Compound	Symmetry	Functional	Result
Ta₉W₂B₈	Immm, no. 71	PBE	magnetic moment per atom 0.00 Bohr magnetons per atom
Ni₂₁Ru₂B₆	Fm-3m, no. 225	PBEsol	volume 9.6 Å³ per atom
Na3Nb5O10	C2	r2SCAN	volume 12.4 Å³ per atom
TiCoNi2	P63/mmc	r2SCAN	r2SCAN-calculated anisotropy field B_a 2.6 T; κ (magnetic hardness, r2SCAN) 2.42; BH_max limit from the r2SCAN functional 9 kJ/m³; μ_0M (r2SCAN) 0.22 T